DFT results

[LDA] Ti₄CrN₅ [R3̄m]: mean density of states in a window of roughly ±0.4 eV centred on EF = 0.508 states/eV per atom, spin polarisation of the electronic states near the Fermi level = 11.44 %, maximum spin magnetic moment on a single atom = 2.094 μB
[PBEsol] La₂ZnN₂ [I4/mmm], aluminum-for-zinc substitution, 1-in-5 replacement: mean density of states in a window of roughly ±0.4 eV centred on EF = 0.294 states/eV per atom
[r2SCAN] RuCoCu2 [P4/mmm], Pd substituting for Ru, 1 in 9: mean density of states in a window of roughly ±0.4 eV centred on EF = 0.745 states/eV per atom, spin polarisation of the electronic states near the Fermi level = -17.07 %, maximum spin magnetic moment on a single atom = 2.031 μB
[r2SCAN+rVV10] C11b Cr₂Al, zinc-for-chromium substitution, 1-in-18 replacement: mean density of states in a window of roughly ±0.4 eV centred on EF = 0.684 states/eV per atom
[PBEsol] Nb₅Mn [P4/mmm], neutral niobium vacancy (next to 4 Mn and 10 Nb), 24 atoms per supercell: mean density of states in a window of roughly ±0.4 eV centred on EF = 1.115 states/eV per atom
[r2SCAN+SOC] CaInB₂O₆ [R3̄], zinc-for-indium substitution, 1-in-4 replacement: mean density of states in a window of roughly ±0.4 eV centred on EF = 0.469 states/eV per atom
[BEEF-vdW] Ca₃Cu₃Zn₈ [C2/m], magnesium-for-zinc substitution (5-fold site), 1-in-16 replacement: mean density of states in a window of roughly ±0.4 eV centred on EF = 0.441 states/eV per atom
[HSE12s] TiS [P6̄m2], iodine-for-sulfur substitution, 1-in-27 replacement: mean density of states in a window of roughly ±0.4 eV centred on EF = 0.170 states/eV per atom
[HSE06] Ga₃AlN₃As [Cm], silicon-for-gallium substitution (next to 4 N), doped with 8.33% silicon: mean density of states in a window of roughly ±0.4 eV centred on EF = 0.069 states/eV per atom
[PBEsol] Ca₂FeWO₆ [R3], niobium-for-tungsten substitution, 1-in-4 replacement: mean density of states in a window of roughly ±0.4 eV centred on EF = 0.268 states/eV per atom, spin polarisation of the electronic states near the Fermi level = -98.19 %, net spin magnetic moment per cell = 17 μB, maximum spin magnetic moment on a single atom = 3.582 μB
[PBEsol] WRh₃ [P6₃/mmc], cadmium-for-rhodium substitution, 1-in-18 replacement: mean density of states in a window of roughly ±0.4 eV centred on EF = 0.691 states/eV per atom
[LDA] Ti2HfCN2 [P-3m1]: mean density of states in a window of roughly ±0.4 eV centred on EF = 0.340 states/eV per atom
[mBEEF] Hf₅Ga [Cmmm], lead-for-gallium substitution, 1-in-6 replacement: mean density of states in a window of roughly ±0.4 eV centred on EF = 1.010 states/eV per atom
[LDA] W4Ag [I4/m], Au substituting for Ag, 1 in 5: mean density of states in a window of roughly ±0.4 eV centred on EF = 0.791 states/eV per atom
[r2SCAN] HfCrSi [Pnma]: mean density of states in a window of roughly ±0.4 eV centred on EF = 0.565 states/eV per atom
[rev-vdW-DF2] Ba₃MgO [Pm3̄m]: mean density of states in a window of roughly ±0.4 eV centred on EF = 0.857 states/eV per atom
[r2SCAN+rVV10] La₂Co₅B₄ [Fmmm], ruthenium-for-cobalt substitution (site 1 of 3), 1-in-15 replacement: mean density of states in a window of roughly ±0.4 eV centred on EF = 0.361 states/eV per atom
[PBEsol] cubic perovskite SrFeO3 [Pm-3m]: mean density of states in a window of roughly ±0.4 eV centred on EF = 0.243 states/eV per atom, spin polarisation of the electronic states near the Fermi level = -34.55 %, maximum spin magnetic moment on a single atom = 2.664 μB [experiment: ordered moment 2.7 μB (cubic perovskite, for Fe, 77 K, stoichiometric, helical order)]
[r2SCAN] Ni₃PdPt₄Sn₄ [Cm]: mean density of states in a window of roughly ±0.4 eV centred on EF = 0.439 states/eV per atom
[PBEsol] LaNi₂O₄ [C2/c], magnesium-for-lanthanum substitution, 1-in-4 replacement (remark: doubtful: it relaxed to a cell whose proportions differ from the given one's by over 8%): mean density of states in a window of roughly ±0.4 eV centred on EF = 0.588 states/eV per atom, spin polarisation of the electronic states near the Fermi level = -52.79 %, net spin magnetic moment per cell = 4.999 μB, maximum spin magnetic moment on a single atom = 0.488 μB
[HISS] Ni: mean density of states in a window of roughly ±0.4 eV centred on EF = 0.645 states/eV per atom, spin polarisation of the electronic states near the Fermi level = -78.51 %, maximum spin magnetic moment on a single atom = 0.965 μB [experiment: ordered moment 0.6 μB (fcc, for Ni, 0 K, neutron diffraction)]
[optB86b-vdW] Ta₂Pd [Fmmm], neutral tantalum antisite on the palladium site, 27 atoms per supercell: mean density of states in a window of roughly ±0.4 eV centred on EF = 0.838 states/eV per atom
[PBEsol] Nb6RhAu [Pm-3], Pt substituting for Au, 1 in 4: mean density of states in a window of roughly ±0.4 eV centred on EF = 1.021 states/eV per atom
[v2-sregTM] Al [I4/mmm]: mean density of states in a window of roughly ±0.4 eV centred on EF = 0.388 states/eV per atom